Q: What does r2SCAN give for Y8Pd (P-62m) (-2.4% biaxial strain in the (0001) plane)?
A: The average volume per atom is 30 A^3/atom.

Task: estimate the MACE-MPA-0 (machine-learned potential) result for tetragonal BaLuFe₄O₇ (I4̄).
Answer: average volume per atom 14 A^3/atom